r2SCAN+D4 run on N2S3O2 [C2/c] finished: volume = 17 Å³/atom
r2SCAN+U run on Sr2LaFe3O9 (strontium lanthanum iron oxide) [P-3c1] finished: volume = 12 Å³/atom
DFT (r2SCAN) run on Mg2Ni3Si Laves phase finished: volume = 13 Å³/atom
r2SCAN+rVV10 run on cesium bismuth double molybdate [P-3] finished: volume = 20 Å³/atom
DFT (r2SCAN) run on Tc3Ge (technetium germanide) [R-3m] finished: volume = 14 Å³/atom
DFT (r2SCAN) run on BaSrAl4O8 (barium strontium aluminum oxide) [Imm2] finished: volume = 14 Å³/atom
DFT (PBE) run on NaGaSe2 [I-42d] finished: volume = 28 Å³/atom
DFT (r2SCAN) run on CsZn3Sn3Cl13 (cesium zinc tin chloride) [P6_3] finished: volume = 30 Å³/atom